Relaxed structures from a DFT study of the reaction Ga(C2H5)3(g) → Ga(C2H5)2* + C2H5* (dissociative adsorption; Ga(C2H5)2 goes to the N atom and C2H5 to the Al atom) at two bonded surface atoms (bare Al and bare N) on clean AlN(11-20)

They can include metastable forms, forms that only their symmetry keeps from distorting, and reference structures, such as a clean host or a free molecule. Many lattices were held, and may come from another functional. Learned potentials proposed many of the starting structures, and made any amorphous part.

A free molecule (6 C, 1 Ga and 15 H atoms), relaxed in r2SCAN+rVV10:
22
pbc="F F F"
Ga 0.308 -0.277 0.078
C -0.055 -1.293 -1.578
C -0.416 -0.32 -2.711
H -0.658 -0.844 -3.642
H -1.284 0.297 -2.456
H 0.409 0.364 -2.936
H 0.811 -1.898 -1.863
H -0.887 -1.986 -1.409
C 2.153 0.127 0.649
C 2.273 1.02 1.883
H 3.315 1.218 2.154
H 1.789 1.988 1.727
H 1.794 0.565 2.755
H 2.664 -0.831 0.811
H 2.671 0.576 -0.209
C -1.224 0.452 1.09
C -2.584 -0.137 0.718
H -3.405 0.328 1.275
H -2.802 -0.008 -0.346
H -2.627 -1.211 0.92
H -1.025 0.332 2.163
H -1.219 1.539 0.928

A slab (40 Al, 6 C, 1 Ga, 31 H and 40 N atoms), relaxed in r2SCAN+rVV10 with the first 32 atoms held:
118
Lattice="10.7519 0 0 0 9.9456 0 0 0 25" pbc="T T F"
H 3.729 1.994 6
H 9.105 1.994 6
H 1.647 4.48 6
H 7.022 4.48 6
H 3.729 6.966 6
H 9.105 6.966 6
H 1.647 9.453 6
H 7.022 9.453 6
H 1.376 2.213 6.469
H 6.752 2.213 6.469
H 4 4.699 6.469
H 9.376 4.699 6.469
H 1.376 7.186 6.469
H 6.752 7.186 6.469
H 4 9.672 6.469
H 9.376 9.672 6.469
Al 0.896 0 7.3
Al 6.272 0 7.3
N 0.896 1.898 7.3
N 6.272 1.898 7.3
Al 4.48 2.486 7.3
Al 9.856 2.486 7.3
N 4.48 4.385 7.3
N 9.856 4.385 7.3
Al 0.896 4.973 7.3
Al 6.272 4.973 7.3
N 0.896 6.871 7.3
N 6.272 6.871 7.3
Al 4.48 7.459 7.3
Al 9.856 7.459 7.3
N 4.48 9.357 7.3
N 9.856 9.357 7.3
Al 3.561 0.023 8.844
Al 8.933 0.021 8.842
Al 1.82 2.507 8.845
Al 7.189 2.509 8.845
Al 3.563 4.993 8.847
Al 8.931 4.993 8.843
Al 1.818 7.48 8.845
Al 7.19 7.478 8.844
N 3.601 1.913 8.868
N 8.973 1.909 8.86
N 1.779 4.396 8.863
N 7.149 4.397 8.868
N 3.599 6.882 8.867
N 8.973 6.881 8.86
N 1.779 9.369 8.861
N 7.154 9.367 8.858
Al 0.884 0.016 10.389
Al 6.259 0.016 10.386
N 0.911 1.916 10.393
N 6.285 1.915 10.389
Al 4.491 2.5 10.412
Al 9.867 2.5 10.388
N 4.464 4.401 10.401
N 9.842 4.401 10.392
Al 0.883 4.988 10.389
Al 6.26 4.99 10.41
N 0.908 6.888 10.393
N 6.283 6.886 10.386
Al 4.491 7.476 10.404
Al 9.863 7.475 10.39
N 4.464 9.376 10.39
N 9.843 9.374 10.389
N 7.17 9.357 11.94
Al 3.572 0.009 11.987
Al 8.941 0.007 11.983
N 3.585 1.908 11.975
N 8.962 1.902 11.95
Al 1.809 2.493 11.991
Al 7.174 2.495 11.99
N 1.787 4.393 11.963
N 7.165 4.389 11.969
Al 3.568 4.997 11.971
Al 8.938 4.978 11.982
N 3.58 6.886 11.972
N 8.958 6.874 11.955
Al 1.803 7.469 11.988
Al 7.165 7.462 11.988
N 1.786 9.364 11.957
Al 0.729 0.119 13.304
Al 6.122 0.109 13.29
Al 10.007 2.595 13.307
Al 0.713 5.088 13.299
Al 10.005 7.575 13.307
Al 4.597 2.514 13.424
N 4.5 4.365 13.434
Al 6.21 5.069 13.417
Al 4.619 7.577 13.368
N 0.895 1.886 13.489
N 6.285 1.874 13.472
N 9.837 4.364 13.49
N 0.888 6.852 13.486
N 6.261 6.865 13.467
N 9.849 9.342 13.48
N 4.479 9.361 13.478
H 3.111 6.967 14.743
H 3.502 1.638 14.774
H 7.444 4.639 14.857
Ga 4.584 4.267 15.412
C 3.843 2.319 15.598
C 6.65 4.58 15.649
C 3.624 6.996 15.728
H 4.672 7.323 15.653
H 2.845 2.617 15.949
H 7.192 2.518 16.062
H 6.733 5.566 16.121
H 5.485 1.049 16.252
H 3.094 7.795 16.258
H 2.467 5.309 16.42
C 3.517 5.621 16.385
C 4.518 1.402 16.618
C 7.217 3.487 16.566
H 3.906 0.522 16.84
H 8.252 3.701 16.852
H 3.855 5.684 17.425
H 6.634 3.402 17.487
H 4.699 1.928 17.559

A slab (40 Al, 6 C, 1 Ga, 31 H and 40 N atoms), relaxed in r2SCAN+rVV10 with the first 32 atoms held:
118
Lattice="10.7519 0 0 0 9.9456 0 0 0 25" pbc="T T F"
H 3.729 1.994 6
H 9.105 1.994 6
H 1.647 4.48 6
H 7.022 4.48 6
H 3.729 6.966 6
H 9.105 6.966 6
H 1.647 9.453 6
H 7.022 9.453 6
H 1.376 2.213 6.469
H 6.752 2.213 6.469
H 4 4.699 6.469
H 9.376 4.699 6.469
H 1.376 7.186 6.469
H 6.752 7.186 6.469
H 4 9.672 6.469
H 9.376 9.672 6.469
Al 0.896 0 7.3
Al 6.272 0 7.3
N 0.896 1.898 7.3
N 6.272 1.898 7.3
Al 4.48 2.486 7.3
Al 9.856 2.486 7.3
N 4.48 4.385 7.3
N 9.856 4.385 7.3
Al 0.896 4.973 7.3
Al 6.272 4.973 7.3
N 0.896 6.871 7.3
N 6.272 6.871 7.3
Al 4.48 7.459 7.3
Al 9.856 7.459 7.3
N 4.48 9.357 7.3
N 9.856 9.357 7.3
Al 3.56 0.022 8.842
Al 8.932 0.021 8.841
Al 1.818 2.508 8.843
Al 7.189 2.512 8.847
Al 3.566 4.993 8.848
Al 8.928 4.993 8.843
Al 1.818 7.48 8.843
Al 7.189 7.476 8.845
N 3.599 1.911 8.863
N 8.972 1.909 8.86
N 1.782 4.396 8.862
N 7.145 4.399 8.878
N 3.599 6.881 8.866
N 8.973 6.881 8.859
N 1.778 9.369 8.861
N 7.153 9.366 8.857
Al 0.88 0.018 10.384
Al 6.263 0.016 10.386
N 0.907 1.919 10.392
N 6.287 1.916 10.392
Al 4.495 2.5 10.396
Al 9.861 2.503 10.391
N 4.469 4.399 10.406
N 9.838 4.402 10.39
Al 0.88 4.989 10.383
Al 6.267 4.988 10.443
N 0.906 6.888 10.391
N 6.283 6.884 10.384
Al 4.496 7.475 10.398
Al 9.86 7.474 10.389
N 4.466 9.375 10.386
N 9.841 9.375 10.388
N 7.171 9.35 11.936
Al 3.569 0.006 11.976
Al 8.938 0.006 11.984
N 3.578 1.905 11.951
N 8.964 1.902 11.958
Al 1.804 2.498 11.984
Al 7.179 2.503 12
N 1.801 4.398 11.955
N 7.147 4.392 12.012
Al 3.582 5.004 11.965
Al 8.922 4.976 11.985
N 3.577 6.886 11.966
N 8.957 6.874 11.954
Al 7.16 7.449 11.992
Al 1.801 7.476 11.981
N 1.783 9.37 11.952
Al 0.728 0.124 13.3
Al 6.121 0.083 13.289
Al 10.011 2.604 13.311
Al 0.712 5.106 13.266
Al 4.629 7.581 13.34
Al 10.002 7.578 13.306
Al 4.617 2.499 13.356
N 6.278 1.849 13.466
N 0.902 1.893 13.493
N 4.48 4.352 13.468
N 9.857 4.373 13.463
N 0.894 6.865 13.485
N 6.251 6.868 13.462
N 9.85 9.346 13.482
N 4.465 9.363 13.476
Al 6.299 5.042 13.617
H 3.663 1.448 14.818
H 2.982 7.13 14.787
Ga 3.92 4.194 15.268
H 7.754 2.643 15.467
C 6.729 4.56 15.544
C 3.698 2.215 15.628
H 4.62 7.18 15.62
H 8.812 4.041 15.711
C 3.537 7.031 15.739
H 2.65 2.181 15.954
C 7.847 3.607 15.982
H 6.875 5.535 16.036
H 5.812 4.175 16.076
H 5.681 1.682 16.343
H 3.178 7.872 16.343
C 3.233 5.669 16.356
H 2.151 5.537 16.475
C 4.65 1.69 16.705
H 4.39 0.67 17.003
H 7.85 3.415 17.061
H 3.668 5.587 17.357
H 4.622 2.317 17.602

A slab (40 Al, 6 C, 1 Ga, 31 H and 40 N atoms), relaxed in r2SCAN+rVV10 with the first 32 atoms held:
118
Lattice="10.7519 0 0 0 9.9456 0 0 0 25" pbc="T T F"
H 3.729 1.994 6
H 9.105 1.994 6
H 1.647 4.48 6
H 7.022 4.48 6
H 3.729 6.966 6
H 9.105 6.966 6
H 1.647 9.453 6
H 7.022 9.453 6
H 1.376 2.213 6.469
H 6.752 2.213 6.469
H 4 4.699 6.469
H 9.376 4.699 6.469
H 1.376 7.186 6.469
H 6.752 7.186 6.469
H 4 9.672 6.469
H 9.376 9.672 6.469
Al 0.896 0 7.3
Al 6.272 0 7.3
N 0.896 1.898 7.3
N 6.272 1.898 7.3
Al 4.48 2.486 7.3
Al 9.856 2.486 7.3
N 4.48 4.385 7.3
N 9.856 4.385 7.3
Al 0.896 4.973 7.3
Al 6.272 4.973 7.3
N 0.896 6.871 7.3
N 6.272 6.871 7.3
Al 4.48 7.459 7.3
Al 9.856 7.459 7.3
N 4.48 9.357 7.3
N 9.856 9.357 7.3
Al 3.558 0.026 8.842
Al 8.935 0.022 8.841
Al 1.818 2.51 8.847
Al 7.19 2.508 8.844
Al 8.937 4.993 8.846
Al 1.816 7.478 8.843
Al 7.192 7.479 8.841
N 3.601 1.915 8.871
N 8.973 1.91 8.859
N 1.776 4.398 8.873
N 7.152 4.397 8.865
Al 3.559 4.988 8.851
N 3.597 6.877 8.86
N 8.972 6.881 8.858
N 1.779 9.369 8.86
N 7.154 9.367 8.857
Al 0.884 0.019 10.388
Al 6.256 0.017 10.38
N 0.912 1.919 10.395
N 6.282 1.914 10.386
Al 4.489 2.498 10.421
Al 9.868 2.506 10.387
N 4.466 4.4 10.413
N 9.844 4.403 10.393
Al 0.888 4.987 10.42
Al 6.261 4.988 10.4
N 0.91 6.888 10.387
N 6.278 6.885 10.382
Al 4.486 7.472 10.387
Al 9.868 7.473 10.385
N 4.461 9.373 10.388
N 9.844 9.375 10.386
N 8.957 1.908 11.942
N 8.951 6.875 11.941
N 7.167 9.355 11.931
Al 3.564 0.017 11.979
Al 8.938 0.016 11.975
N 3.587 1.912 11.986
Al 1.804 2.498 11.999
Al 7.171 2.493 11.984
N 1.784 4.399 12.001
N 7.165 4.39 11.963
Al 3.564 4.974 11.99
Al 8.954 4.979 11.992
N 3.578 6.869 11.961
Al 1.792 7.468 11.986
Al 7.178 7.464 11.969
N 1.786 9.367 11.956
Al 0.713 0.111 13.303
Al 6.137 0.109 13.29
Al 9.998 2.608 13.302
Al 4.65 7.587 13.278
Al 9.994 7.587 13.288
Al 0.754 5.084 13.432
Al 6.187 5.073 13.367
N 0.879 1.878 13.486
N 6.291 1.872 13.468
Al 4.582 2.481 13.478
N 4.511 4.356 13.497
N 9.84 4.376 13.493
N 0.868 6.884 13.46
N 6.269 6.859 13.462
N 4.49 9.348 13.464
N 9.825 9.352 13.478
H 3.673 1.14 14.695
H 1.594 3.822 14.739
H 1.876 5.642 15.074
H 6.801 3.633 15.215
H 6.996 5.452 15.268
C 3.795 1.973 15.426
Ga 3.887 4.144 15.379
C 1.951 4.607 15.445
H 2.763 2.012 15.795
C 6.743 4.54 15.844
H 5.79 1.53 16.206
C 4.742 1.427 16.503
H 7.596 4.459 16.526
C 5.39 4.709 16.55
H 0.103 4.65 16.615
H 4.558 0.365 16.696
C 1.175 4.465 16.75
H 5.266 5.747 16.877
H 1.283 3.461 17.169
H 4.617 1.958 17.45
H 5.371 4.102 17.459
H 1.543 5.173 17.497

A slab (40 Al, 6 C, 1 Ga, 31 H and 40 N atoms), relaxed in r2SCAN+rVV10 with the first 32 atoms held:
118
Lattice="10.7519 0 0 0 9.9456 0 0 0 25" pbc="T T F"
H 3.729 1.994 6
H 9.105 1.994 6
H 1.647 4.48 6
H 7.022 4.48 6
H 3.729 6.966 6
H 9.105 6.966 6
H 1.647 9.453 6
H 7.022 9.453 6
H 1.376 2.213 6.469
H 6.752 2.213 6.469
H 4 4.699 6.469
H 9.376 4.699 6.469
H 1.376 7.186 6.469
H 6.752 7.186 6.469
H 4 9.672 6.469
H 9.376 9.672 6.469
Al 0.896 0 7.3
Al 6.272 0 7.3
N 0.896 1.898 7.3
N 6.272 1.898 7.3
Al 4.48 2.486 7.3
Al 9.856 2.486 7.3
N 4.48 4.385 7.3
N 9.856 4.385 7.3
Al 0.896 4.973 7.3
Al 6.272 4.973 7.3
N 0.896 6.871 7.3
N 6.272 6.871 7.3
Al 4.48 7.459 7.3
Al 9.856 7.459 7.3
N 4.48 9.357 7.3
N 9.856 9.357 7.3
Al 3.558 0.026 8.844
Al 8.936 0.022 8.842
Al 1.818 2.51 8.848
Al 7.19 2.506 8.843
Al 8.938 4.993 8.844
Al 1.817 7.478 8.843
Al 7.192 7.48 8.84
N 3.602 1.916 8.874
N 8.973 1.909 8.859
N 1.775 4.398 8.872
N 7.153 4.395 8.859
Al 3.557 4.988 8.851
N 3.598 6.878 8.863
N 8.972 6.881 8.858
N 1.779 9.369 8.861
N 7.154 9.367 8.858
Al 0.888 0.018 10.391
Al 6.255 0.016 10.381
N 0.915 1.918 10.397
N 6.281 1.912 10.383
Al 4.487 2.496 10.428
Al 9.87 2.504 10.386
N 4.463 4.4 10.416
N 9.844 4.401 10.388
Al 0.887 4.987 10.42
Al 6.257 4.989 10.382
N 0.914 6.888 10.388
N 6.277 6.887 10.383
Al 4.484 7.474 10.392
Al 9.871 7.473 10.384
N 4.46 9.374 10.393
N 9.846 9.374 10.385
N 8.957 1.906 11.937
N 7.165 4.386 11.936
N 8.952 6.874 11.937
N 7.167 9.355 11.934
Al 3.568 0.017 11.989
Al 8.94 0.014 11.974
N 3.591 1.914 12.001
Al 1.803 2.496 12.003
Al 7.174 2.491 11.977
N 1.778 4.397 12.002
Al 3.553 4.974 11.991
Al 8.954 4.979 11.984
N 3.583 6.87 11.972
Al 1.792 7.467 11.992
Al 7.183 7.465 11.97
N 1.789 9.367 11.961
Al 0.712 0.107 13.306
Al 6.145 0.118 13.294
Al 9.99 2.606 13.303
Al 6.158 5.081 13.293
Al 4.655 7.584 13.298
Al 9.991 7.583 13.29
Al 0.746 5.08 13.44
N 0.873 1.875 13.486
N 6.298 1.883 13.466
Al 4.591 2.485 13.497
N 4.504 4.36 13.508
N 9.83 4.372 13.482
N 6.281 6.846 13.47
N 0.863 6.881 13.459
N 4.503 9.347 13.47
N 9.822 9.349 13.477
H 1.573 3.766 14.664
H 3.731 1.15 14.775
H 1.822 5.597 15.054
Ga 3.846 4.154 15.389
C 1.888 4.548 15.39
C 3.872 2 15.484
H 2.862 2.013 15.916
H 4.914 7.062 15.882
H 5.92 1.591 16.115
H 6.081 4.89 16.435
C 4.905 1.528 16.516
H 0.019 4.535 16.534
C 1.091 4.362 16.678
C 5.026 5.038 16.706
H 4.726 0.491 16.821
C 4.71 6.53 16.822
H 1.207 3.346 17.068
H 3.661 6.707 17.079
H 4.875 2.146 17.417
H 1.439 5.05 17.453
H 5.322 7.029 17.582
H 4.904 4.555 17.682

A slab (40 Al, 6 C, 1 Ga, 31 H and 40 N atoms), relaxed in r2SCAN+rVV10 with the first 32 atoms held:
118
Lattice="10.7519 0 0 0 9.9456 0 0 0 25" pbc="T T F"
H 3.729 1.994 6
H 9.105 1.994 6
H 1.647 4.48 6
H 7.022 4.48 6
H 3.729 6.966 6
H 9.105 6.966 6
H 1.647 9.453 6
H 7.022 9.453 6
H 1.376 2.213 6.469
H 6.752 2.213 6.469
H 4 4.699 6.469
H 9.376 4.699 6.469
H 1.376 7.186 6.469
H 6.752 7.186 6.469
H 4 9.672 6.469
H 9.376 9.672 6.469
Al 0.896 0 7.3
Al 6.272 0 7.3
N 0.896 1.898 7.3
N 6.272 1.898 7.3
Al 4.48 2.486 7.3
Al 9.856 2.486 7.3
N 4.48 4.385 7.3
N 9.856 4.385 7.3
Al 0.896 4.973 7.3
Al 6.272 4.973 7.3
N 0.896 6.871 7.3
N 6.272 6.871 7.3
Al 4.48 7.459 7.3
Al 9.856 7.459 7.3
N 4.48 9.357 7.3
N 9.856 9.357 7.3
Al 3.558 0.027 8.844
Al 8.936 0.022 8.842
Al 1.818 2.51 8.848
Al 7.19 2.506 8.843
Al 8.938 4.993 8.844
Al 1.816 7.478 8.843
Al 7.192 7.48 8.841
N 3.602 1.915 8.874
N 8.973 1.91 8.859
N 1.775 4.398 8.872
N 7.153 4.395 8.859
Al 3.557 4.988 8.85
N 3.598 6.878 8.862
N 8.972 6.882 8.858
N 1.779 9.369 8.861
N 7.154 9.368 8.858
Al 0.887 0.019 10.391
Al 6.255 0.017 10.382
N 0.913 1.919 10.396
N 6.281 1.913 10.385
Al 4.487 2.496 10.428
Al 9.869 2.505 10.387
N 4.463 4.4 10.414
N 9.844 4.402 10.388
Al 0.887 4.987 10.419
Al 6.258 4.989 10.382
N 0.913 6.888 10.388
N 6.278 6.887 10.385
Al 4.485 7.474 10.39
Al 9.871 7.473 10.384
N 4.46 9.374 10.392
N 9.845 9.374 10.386
N 8.955 1.907 11.939
N 7.166 4.387 11.936
N 8.952 6.874 11.938
N 7.166 9.355 11.936
Al 3.566 0.019 11.988
Al 8.939 0.015 11.975
N 3.589 1.914 11.999
Al 1.803 2.496 12.003
Al 7.171 2.491 11.98
N 1.779 4.398 12.001
Al 3.554 4.974 11.988
Al 8.955 4.98 11.985
N 3.582 6.87 11.968
Al 1.792 7.468 11.99
Al 7.183 7.466 11.972
N 1.789 9.368 11.96
Al 0.711 0.109 13.306
Al 6.143 0.12 13.296
Al 9.991 2.606 13.304
Al 6.157 5.082 13.292
Al 4.656 7.585 13.29
Al 9.991 7.584 13.291
Al 0.748 5.081 13.437
N 0.873 1.876 13.486
N 6.293 1.884 13.469
Al 4.583 2.486 13.502
N 4.504 4.361 13.502
N 9.833 4.373 13.483
N 6.279 6.847 13.474
N 0.865 6.882 13.459
N 4.501 9.346 13.47
N 9.823 9.35 13.477
H 1.585 3.786 14.679
H 3.712 1.141 14.766
H 1.815 5.612 15.072
Ga 3.856 4.174 15.388
C 1.899 4.565 15.409
C 3.84 2 15.465
H 2.821 2.027 15.872
H 5.871 1.597 16.153
H 5.546 5.867 16.213
C 4.845 1.532 16.526
H 0.021 4.495 16.533
H 6.035 4.256 16.696
C 1.097 4.366 16.693
C 5.172 4.933 16.653
H 4.662 0.495 16.827
H 1.248 3.361 17.1
H 4.791 2.152 17.426
H 1.41 5.078 17.46
H 3.836 5.953 18.04
C 4.637 5.208 18.06
H 4.224 4.309 18.527
H 5.416 5.59 18.729
